First-principles data

Compound; Symmetry; Theory; Remark; net spin moment [μ_B/atom]
ZnMn2O4; I4_1/amd, No. 141; revPBE+D3; in its own antiferromagnetic order; 0.00